{"compound": "HgTeCl", "space_group": "P-1", "method": "rVV10", "hole eff. mass (directional harmonic avg.) [mₑ]": 0.298, "Hill shear modulus [GPa]": 5.53, "modulus of elasticity (Hill average) [GPa]": 15.39, "ν (Hill average)": 0.392}